Simulation summary

formula	symmetry	case	functional	remark	formation energy per atom [eV/atom]
Sr₃RuFe₂O₉	No. 123	-	vdW-DF-cx	doubtful: it includes the strain energy of another functional's geometry	-2.35
MgAg₂TeSe₄	No. 74	-	PBEsol	-	-0.32
Tl2IrBr5	P4/mmm	-	r2SCAN	-	-0.73
Y₄RuNi₃	No. 139	-	r2SCAN	-	-0.34
Cd₄SeS₃	No. 65	-	vdW-DF-cx	doubtful: it includes the strain energy of another functional's geometry	-0.65
In₄BAs₄Sb	No. 160	-	MACE-MPA-0 (machine-learned potential)	-	0.07
Rb₃K₂AgSb₂	No. 166	-	PET-OMAD-S (machine-learned potential)	-	-0.38
Mg2Cd2ZnS5	P1	P1 order with 50% unlike pairs	PET-OMAD-S+D3(BJ) (machine-learned potential)	-	-1.03
In₂Ga₂N₂AsSb	No. 5	-	PBEsol	-	-0.05
CAl₄Cl₆O	No. 160	-	HSE06+D3(BJ)	-	-0.97
Y₃Co₇Cu₂	No. 166	-	MACE-MPA-0 (machine-learned potential)	-	-0.16
Co₂Sn₃Pb	No. 224	-	LDA	doubtful: it includes the strain energy of another functional's geometry	-0.03